Simulation summary

Crystal	Case	Functional	Mean coordination bond length ⟨Cu–N(amine)⟩ [Å]	Mean Cu–O(H2O) bond length [Å]	no. of H-bonds donated to outer H₂O	Number of H-bonds accepted by the solute from the outer waters
aqueous [Cu(C2H7NO)(H2O)]⁺	linear, singlet, ligand bound by 1 amine N, protonated at alcohol O; ligand, in any protonation state: ethanolamine	B3LYP-D4/C-PCM with 12 explicit outer waters	1.920	1.909	4	3